MgZr2Sn (space group I4/mmm), (100) surface, 6.5 Å film by WC (remark: doubtful: it includes the strain energy of another functional's geometry) -> surface energy γ 1.53 J/m²
Ti4MoBi (space group C2/m), (010) surface, 6.8 Å film by DFT-LDA -> electron work function 3.58 eV
Hf<sub>4</sub>CuZn(101) surface (space group P4/mcc), thickness t = 5.9 Å by PET-OMat-S (machine-learned potential) -> surface energy γ 1.67 J/m²
Co(0001) surface (space group P6/mmm), thickness t = 11.2 Å by HSE (remark: doubtful: the run may have ended in a false, metastable or unconverged electronic or spin state) -> electron work function 5.05 eV [observed: Co (P63/mmc): work function 5.2 eV (single crystal, (0001) face, angle-resolved photoemission)]